DLPNO-CCSD(T)/CBS//B3LYP-D4 plus ωB97M-V/SMD solvation run on the aqueous oxidation of the Si-Si bond of Si(SiH3)F2-SiH3 (a cluster model of silicon) by HOCl, 3 further explicit waters, etchant at 1 mol/L, multistep oxidation (remark: this method missed its lab check; in ωB97M-V/SMD it lies below a neighboring minimum, so is no barrier from that side) finished: Gibbs energy of the first transition state relative to the separated reactants (Si-O forms and H transfer, 25 °C) = 38.7 kJ/mol
ωB97M-V/SMD//B3LYP-D4 run on HF-mediated Ge–O bond scission in the GeO₂ model cluster Ge(OH)F₂-OGe(OH)₃ in water, 3 extra explicit H2O, [etchant] = 1 M, associative pathway (remark: this method missed its lab check; in ωB97M-V/SMD it lies below a neighboring minimum, so is no barrier from that side) finished: Gibbs energy of the first transition state relative to the separated reactants (Ge-F forms and H transfer, 25 °C) = 16.8 kJ/mol, Gibbs energy of the third transition state relative to the separated reactants (H transfer, 25 °C) = -15.0 kJ/mol, Gibbs energy of the fourth transition state relative to the separated reactants (H transfer, 25 °C) = -7.7 kJ/mol
PBE0-D3(BJ)/SMD//B3LYP-D4 run on Ge–Ge bond cleavage by water in the Ge cluster model GeH₂(GeH₃)-GeH₃ in the aqueous phase, pure water, 3 explicit water molecules added, direct reaction, no adduct formed (remark: this method missed its lab check; no saddle was found, so a constrained structure stands in for it) finished: Gibbs energy of the first transition state relative to the separated reactants (Ge-O forms and Ge-Ge breaks, 25 °C) = 172.8 kJ/mol
PBE0-D3(BJ)/SMD//B3LYP-D4 run on Ge–O bond cleavage in Ge(OH)F₂-OGe(OH)₃ (a cluster model of GeO₂) by HF together with H₃O⁺ in aqueous solution, associative reaction path, 1 M etchant as a preformed complex, 3 added explicit waters (remark: this method missed its lab check; in ωB97M-V/SMD it lies below a neighboring minimum, so is no barrier from that side) finished: Gibbs energy of the first transition state relative to the separated reactants (Ge-F forms and H transfer, 25 °C) = 25.7 kJ/mol, Gibbs energy of the third transition state relative to the separated reactants (H transfer, 25 °C) = -10.5 kJ/mol
r2SCAN-D4/SMD//B3LYP-D4 run on oxidation of the Ge–Ge bond in the germanium cluster model GeH₂F–GeH₃ by peracetic acid in aqueous solution, explicit solvation by 3 extra waters, 1 molar etchant, oxidation in more than one elementary step (remark: this method missed its lab check; in ωB97M-V/SMD it lies below a neighboring minimum, so is no barrier from that side) finished: Gibbs energy of the first transition state relative to the separated reactants (Ge-O forms and 2 H transfers, 25 °C) = 41.9 kJ/mol
PBE0-D3(BJ)/SMD//B3LYP-D4 run on aqueous reaction of H₂SO₄ with SiF₃–N(SiH₃)₂ (a molecular model of silicon nitride) to cleave the Si–N linkage, associative reaction path, 1 M etchant as a preformed complex, 3 added explicit waters (remark: this method missed its lab check; no saddle was found, so a constrained structure stands in for it) finished: Gibbs energy of the first transition state relative to the separated reactants (Si-O forms, 25 °C) = 53.7 kJ/mol
PBE0-D3(BJ)/SMD//B3LYP-D4 run on aqueous cleavage of the Ge-F bond of [GeF5-F]²⁻ by OH⁻, microsolvated by 3 additional H2O, c(etchant) = 1 mol/L, dissociative path (remark: this method missed its lab check; no saddle was found, so a constrained structure stands in for it; continuum solvation is poor at so high a charge) finished: Gibbs energy of the first transition state relative to the separated reactants (Ge-F breaks, 25 °C) = 136.2 kJ/mol, Gibbs energy of the second transition state relative to the separated reactants (Ge-O forms and H transfer, 25 °C) = 137.7 kJ/mol
ωB97M-V/C-PCM//B3LYP-D4 run on aqueous cleavage of the Sn-O bond of Sn(OH)3-OIn(OH)2(H2O) (a cluster model of an oxide of In, Ga, Zn or Sn, such as IGZO or ITO) by oxalic acid, 3 additional explicit waters, etchant concentration 1 mol/L, via initial coordination of the entering group to the metal (remark: this method missed its lab check; the vibrations don't confirm a saddle; includes the metal's uptake of water; the metal may hold too few waters; forms with a further bridge, which can be much lower, were left out) finished: Gibbs energy of the first transition state relative to the separated reactants (Sn-O forms, 25 °C) = 6.0 kJ/mol
ωB97M-V/SMD//B3LYP-D4 run on the aqueous cleavage of the Si-O bond of Si(OSiH3)F2-OSiH3 (a cluster model of SiO2) by H3PO4, 3 further explicit waters, etchant at 1 mol/L, associative path (remark: this method missed its lab check; in ωB97M-V/SMD it lies below a neighboring minimum, so is no barrier from that side) finished: Gibbs energy of the first transition state relative to the separated reactants (Si-O forms, 25 °C) = 24.5 kJ/mol, Gibbs energy of the second transition state relative to the separated reactants (2 H transfers, 25 °C) = 53.2 kJ/mol
LC-ωPBE-D3(BJ)/SMD//B3LYP-D4 run on the aqueous oxidation of the Si-Si bond of Si(OH)-Si across the dimer of a nine-atom cage cut from Si(100) and capped with H (a cluster model of silicon) by H2O2, 3 further explicit waters, etchant at 1 mol/L, multistep oxidation (remark: this method missed its lab check; in ωB97M-V/SMD it lies below a neighboring minimum, so is no barrier from that side) finished: Gibbs energy of the first transition state relative to the separated reactants (Si-O forms and H transfer, 25 °C) = 79.3 kJ/mol
LC-ωPBE-D3(BJ)/SMD//B3LYP-D4 run on aqueous-phase reaction of F⁻ with Si(SiH₃)(OH)F-SiH₃ (Si cluster model) that breaks the Si-Si bond, 3 extra explicit H2O, [etchant] = 1 M, associative pathway (remark: this method missed its lab check; in ωB97M-V/SMD it lies below a neighboring minimum, so is no barrier from that side) finished: Gibbs energy of the first transition state relative to the separated reactants (Si-F forms, 25 °C) = 16.1 kJ/mol
PBE0-D3(BJ)/SMD//B3LYP-D4 run on the aqueous cleavage of the Ge-O bond of GeCl2(OH)-OGeH3 (a cluster model of GeO2) by H2O2 (keeping its O-O bond), 3 further explicit waters, etchant at 1 mol/L, associative path (remark: this method missed its lab check; in ωB97M-V/SMD it lies below a neighboring minimum, so is no barrier from that side) finished: Gibbs energy of the first transition state relative to the separated reactants (Ge-O forms and H transfer, 25 °C) = 34.1 kJ/mol, Gibbs energy of the second transition state relative to the separated reactants (H transfer, 25 °C) = 37.0 kJ/mol
DLPNO-CCSD(T)/CBS//B3LYP-D4 plus ωB97M-V/SMD solvation run on F⁻ attack on SiF₃-H in water with cleavage of the Si–H bond, 3 extra explicit H2O, [etchant] = 1 M, associative pathway (remark: this method missed its lab check; no saddle was found, so a constrained structure stands in for it) finished: Gibbs energy of the first transition state relative to the separated reactants (Si-F forms, 25 °C) = 32.7 kJ/mol
ωB97M-V/C-PCM//B3LYP-D4 run on aqueous cleavage of the Si-H bond of SiH-H on an edge of a ten-atom cage cut from silicon and capped with H, as on a (100) face (a cluster model of silicon) by HF2⁻, 3 extra explicit H2O, [etchant] = 1 M, associative pathway (remark: this method missed its lab check; a structure keeps a stray imaginary mode; the vibrations don't confirm a saddle) finished: Gibbs energy of the first transition state relative to the separated reactants (Si-F forms, 25 °C) = 103.8 kJ/mol
ωB97M-V/SMD//B3LYP-D4 run on the aqueous cleavage of the Ge-H bond of Ge(GeH3)2F-H (a cluster model of germanium) by F⁻, 3 further explicit waters, etchant at 1 mol/L, associative path (remark: this method missed its lab check; no saddle was found, so a constrained structure stands in for it; in ωB97M-V/SMD it lies below a neighboring minimum, so is no barrier from that side) finished: Gibbs energy of the first transition state relative to the separated reactants (Ge-F forms, 25 °C) = 30.9 kJ/mol
LC-ωPBE-D3(BJ)/SMD//B3LYP-D4 run on Ge-Si bond-breaking step in wet etching of SiGe (modeled by the Ge(OH)₃-SiH₃ cluster) by liquid water, extra explicit H2O: 3, medium: pure water, mechanism: associative (remark: this method missed its lab check; in ωB97M-V/SMD it lies below a neighboring minimum, so is no barrier from that side) finished: Gibbs energy of the first transition state relative to the separated reactants (Ge-O forms and 2 H transfers, 25 °C) = 83.5 kJ/mol, Gibbs energy of the third transition state relative to the separated reactants (2 H transfers, 25 °C) = 170.0 kJ/mol
LC-ωPBE-D3(BJ)/SMD//B3LYP-D4 run on aqueous-phase Si–H scission of SiH₂F-H by the OH⁻ ion, 3 extra explicit H2O, [etchant] = 1 M, associative pathway (remark: this method missed its lab check; no saddle was found, so a constrained structure stands in for it; in ωB97M-V/SMD it lies below a neighboring minimum, so is no barrier from that side) finished: Gibbs energy of the first transition state relative to the separated reactants (Si-O forms and H transfer, 25 °C) = 30.9 kJ/mol
r2SCAN-D4/SMD//B3LYP-D4 run on Ge–O bond cleavage in GeH₂(SiH₃)-OH (a cluster model of SiGe) by HF together with H₃O⁺ in aqueous solution, associative reaction path, 1 M etchant as a preformed complex, 3 added explicit waters (remark: this method missed its lab check; no saddle was found, so a constrained structure stands in for it) finished: Gibbs energy of the first transition state relative to the separated reactants (Ge-F forms and H transfer, 25 °C) = 34.9 kJ/mol, Gibbs energy of the second transition state relative to the separated reactants (Ge-O breaks, 25 °C) = 19.6 kJ/mol
r2SCAN-D4/SMD//B3LYP-D4 run on aqueous-phase reaction of H2O with Si(OH)₃-SiH₂OH (Si cluster model) that breaks the Si-Si bond, extra explicit H2O: 3, medium: pure water, mechanism: associative (remark: this method missed its lab check; in ωB97M-V/SMD it lies below a neighboring minimum, so is no barrier from that side) finished: Gibbs energy of the first transition state relative to the separated reactants (Si-O forms and 2 H transfers, 25 °C) = 66.7 kJ/mol, Gibbs energy of the second transition state relative to the separated reactants (H transfer, 25 °C) = 70.6 kJ/mol
PBE0-D3(BJ)/SMD//B3LYP-D4 run on oxidative reaction of H₂O₂ with the Ge–H bond of Ge(SiH₃)F₂–H (a molecular model of SiGe) in aqueous medium, explicit solvation by 3 extra waters, 1 molar etchant, oxidation in more than one elementary step (remark: this method missed its lab check; in ωB97M-V/SMD it lies below a neighboring minimum, so is no barrier from that side) finished: Gibbs energy of the first transition state relative to the separated reactants (Ge-O forms and H transfer, 25 °C) = 38.0 kJ/mol
PBE0-D3(BJ)/SMD//B3LYP-D4 run on aqueous cleavage of the Si-O bond of Si(OH)3-OSi(OH)3 (a cluster model of SiO2) by water (helped by NH4⁺), 3 extra explicit H2O, [etchant] = 1 M, associative pathway (remark: this method missed its lab check; in ωB97M-V/SMD it lies below a neighboring minimum, so is no barrier from that side) finished: Gibbs energy of the first transition state relative to the separated reactants (Si-O forms, 25 °C) = 57.6 kJ/mol, Gibbs energy of the second transition state relative to the separated reactants (H transfer, 25 °C) = 65.4 kJ/mol
ωB97M-V/C-PCM//B3LYP-D4 run on wet-chemical oxidation by aqueous H₂O₂ of the Si-Si bond of SiH₂-Si on a Si(100)-like edge of a 10-atom Si cage cluster passivated with H, explicit solvation by 3 extra waters, 1 molar etchant, oxidation in more than one elementary step (remark: this method missed its lab check; in ωB97M-V/SMD it lies below a neighboring minimum, so is no barrier from that side) finished: Gibbs energy of the first transition state relative to the separated reactants (Si-O forms and 2 H transfers, 25 °C) = 113.4 kJ/mol
PBE0-D3(BJ)/SMD//B3LYP-D4 run on aqueous oxidation of the Si-H bond of Si(NH2)3-H (a cluster model of hydrogen-rich nitride or polysilazane) by H2O2, explicit solvation by 3 extra waters, 1 molar etchant, oxidation in more than one elementary step (remark: this method missed its lab check; the vibrations don't confirm a saddle) finished: Gibbs energy of the first transition state relative to the separated reactants (Si-O forms, 25 °C) = 50.6 kJ/mol
ωB97M-V/C-PCM//B3LYP-D4 run on reaction of H₃PO₄ with the SiF₂O(SiH₂O)₂ ring (a cluster representing strained SiO₂) in water that breaks the Si–O bond of SiF₂-O, 3 extra explicit H2O, [etchant] = 1 M, associative pathway (remark: this method missed its lab check; in ωB97M-V/SMD it lies below a neighboring minimum, so is no barrier from that side) finished: Gibbs energy of the first transition state relative to the separated reactants (Si-O forms, 25 °C) = 34.1 kJ/mol
ωB97M-V/SMD//B3LYP-D4 run on oxidative reaction of CH3C(O)OOH with the Si–Si linkage of the silicon model cluster SiH(OH)₂–SiH₃ in aqueous medium, explicit solvation by 3 extra waters, 1 molar etchant, oxidation in more than one elementary step (remark: this method missed its lab check; in ωB97M-V/SMD it lies below a neighboring minimum, so is no barrier from that side) finished: Gibbs energy of the first transition state relative to the separated reactants (Si-O forms and H transfer, 25 °C) = 59.2 kJ/mol
ωB97M-V/SMD//B3LYP-D4 run on oxidative reaction of H₂O₂ with the Ge–H bond of GeH(SiH₃)F–H (a molecular model of SiGe) in aqueous medium, explicit solvation by 3 extra waters, 1 molar etchant, oxidation in more than one elementary step (remark: this method missed its lab check; in ωB97M-V/SMD it lies below a neighboring minimum, so is no barrier from that side) finished: Gibbs energy of the first transition state relative to the separated reactants (Ge-O forms and 2 H transfers, 25 °C) = 64.1 kJ/mol
r2SCAN-D4/SMD//B3LYP-D4 run on aqueous cleavage of the Ge-Ge bond of GeH2(GeH3)-GeH3 (a cluster model of germanium) by water (helped by F⁻), 3 extra explicit H2O, [etchant] = 1 M, direct route, no adduct (remark: this method missed its lab check; no saddle was found, so a constrained structure stands in for it) finished: Gibbs energy of the first transition state relative to the separated reactants (Ge-O forms, Ge-Ge breaks and H transfer, 25 °C) = 146.6 kJ/mol
ωB97M-V/SMD//B3LYP-D4 run on HF₂⁻-mediated Si–O bond scission in the SiO₂ model cluster SiF₃-OSiF₃ in water, 3 extra explicit H2O, [etchant] = 1 M, associative pathway (remark: this method missed its lab check; no saddle was found, so a constrained structure stands in for it) finished: Gibbs energy of the first transition state relative to the separated reactants (Si-O forms and H transfer, 25 °C) = 56.0 kJ/mol
PBE0-D3(BJ)/SMD//B3LYP-D4 run on the aqueous cleavage of the Ge-O bond of GeH(GeH3)2-OH (a cluster model of germanium) by H3PO4, 3 further explicit waters, etchant at 1 mol/L, associative path (remark: this method missed its lab check; no saddle was found, so a constrained structure stands in for it) finished: Gibbs energy of the first transition state relative to the separated reactants (Ge-O forms, 25 °C) = 47.9 kJ/mol, Gibbs energy of the second transition state relative to the separated reactants (Ge-O breaks, 25 °C) = 16.1 kJ/mol
LC-ωPBE-D3(BJ)/SMD//B3LYP-D4 run on the aqueous oxidation of the Si-Si bond of SiHF-Si on an edge of a ten-atom cage cut from silicon and capped with H, as on a (100) face (a cluster model of silicon) by HO2⁻, 3 further explicit waters, etchant at 1 mol/L, multistep oxidation (remark: this method missed its lab check; no saddle was found, so a constrained structure stands in for it) finished: Gibbs energy of the first transition state relative to the separated reactants (Si-O forms, 25 °C) = 24.9 kJ/mol
r2SCAN-D4/SMD//B3LYP-D4 run on H₃O⁺-promoted hydrolysis of the Si–N bond of the Si3N4 model cluster SiH(OH)₂-NHSiH₃ in water, 3 extra explicit H2O, [etchant] = 1 M, associative pathway (remark: this method missed its lab check; the vibrations don't confirm a saddle) finished: Gibbs energy of the first transition state relative to the separated reactants (Si-O forms, 25 °C) = 39.4 kJ/mol
ωB97M-V/SMD//B3LYP-D4 run on Si–Si cleavage in SiH₃-SiH₃ (Si cluster model, etching species: NH₃, solvent: water), 3 extra explicit H2O, [etchant] = 1 M, direct route, no adduct (remark: this method missed its lab check; no saddle was found, so a constrained structure stands in for it) finished: Gibbs energy of the first transition state relative to the separated reactants (Si-N forms and Si-Si breaks, 25 °C) = 138.0 kJ/mol